First-principles data

Cu2Al3 (P-3m1), disorder due to antisite defects, LRO parameter 0.00, ordered = 1, random = 0, no phonons, orientation-averaged by r2SCAN + Kubo-Greenwood on PBEsol geometries (remark: not checked against measurements; the lattice partly rebuilt itself on relaxing; a cell changed shape, which a film might not allow; not fully relaxed) => residual resistivity 58.0 μΩ cm
tantalum (Im-3m), zinc atoms randomly occupying tantalum lattice sites, 12.0 defects per 100 lattice sites, static lattice, directionally averaged by LDA + Kubo-Greenwood on PBEsol geometries => residual resistivity 55.6 μΩ cm, residual resistivity per defect concentration 4.6 μΩ cm per % of sites
molybdenum (Im-3m), rhodium atoms randomly occupying molybdenum lattice sites, 3.0 defects per 100 lattice sites, static lattice, directionally averaged by LDA + Kubo-Greenwood on PBEsol geometries => residual resistivity 15.6 μΩ cm, residual resistivity per defect concentration 5.2 μΩ cm per % of sites
CoAl (Pm-3m), randomly placed Al vacancies, 6.1 per 100 lattice sites, or 12% of the Al sites, begun with parallel moments, atoms at rest, averaged over directions, two spin channels in parallel by r2SCAN + Kubo-Greenwood on PBEsol geometries (remark: spin mixing could raise it; some moments ended antiparallel, which may not be the lowest order; not fully relaxed; this functional tends to overestimate metals' moments) => residual resistivity 56.5 μΩ cm, residual resistivity per defect concentration 9.2 μΩ cm per % of sites
TiSi2 (Fddd), randomly placed Sb atoms on Si sites, 2.9 per 100 lattice sites, or 4% of the Si sites, atoms at rest, averaged over directions by LDA + Kubo-Greenwood on PBEsol geometries (remark: the extrapolation to zero broadening is over 20% unsure; may be somewhat high, as the method gives the perfect crystal a resistivity too) => residual resistivity 5.1 μΩ cm, residual resistivity per defect concentration 1.8 μΩ cm per % of sites
tungsten (Im-3m), chlorine atoms randomly occupying tungsten lattice sites, 6.0 defects per 100 lattice sites, static lattice, directionally averaged by PBEsol + Kubo-Greenwood (remark: spin-orbit coupling, which is left out, would probably raise it; many defects may have changed form on relaxing) => residual resistivity 66.0 μΩ cm, residual resistivity per defect concentration 11 μΩ cm per % of sites
scandium trialuminide (Pm-3m), germanium atoms randomly occupying aluminum lattice sites, concentration 16% on the aluminum sublattice, 12.0 per 100 sites overall, frozen ions, orientationally averaged by LDA + Kubo-Greenwood on PBEsol geometries => residual resistivity 24.5 μΩ cm, residual resistivity per defect concentration 2.0 μΩ cm per % of sites
iridium (Fm-3m), rhodium atoms randomly occupying iridium lattice sites, 5.8 defects per 100 lattice sites, static lattice, directionally averaged by r2SCAN + Kubo-Greenwood on PBEsol geometries (remark: the extrapolation to zero broadening is over 20% unsure; spin-orbit coupling, which is left out, would probably raise it) => residual resistivity 0.98 μΩ cm, residual resistivity per defect concentration 0.17 μΩ cm per % of sites
ruthenium (P6_3/mmc), bromine atoms randomly occupying ruthenium lattice sites, 6.2 defects per 100 lattice sites, static lattice, directionally averaged by LDA + Kubo-Greenwood on PBEsol geometries => residual resistivity 53.3 μΩ cm, residual resistivity per defect concentration 8.5 μΩ cm per % of sites
Ru35Ti65 in amorphous form, simulated melt quench, clamped nuclei by PBEsol + Kubo-Greenwood (remark: the same calculation in r2SCAN missed its lab check on glasses; one sample is partly crystalline; a learned potential made the glass) => residual resistivity 143 μΩ cm
zirconium nitride (Fm-3m), boron atoms randomly occupying nitrogen lattice sites, concentration 6% on the nitrogen sublattice, 2.9 per 100 sites overall, frozen ions, orientationally averaged by PBEsol + Kubo-Greenwood => residual resistivity 5.4 μΩ cm, residual resistivity per defect concentration 1.9 μΩ cm per % of sites
ruthenium aluminide (Pm-3m), magnesium atoms randomly occupying ruthenium lattice sites, concentration 24% on the ruthenium sublattice, 11.8 per 100 sites overall, frozen ions, orientationally averaged by PBEsol + Kubo-Greenwood => residual resistivity 113 μΩ cm, residual resistivity per defect concentration 9.6 μΩ cm per % of sites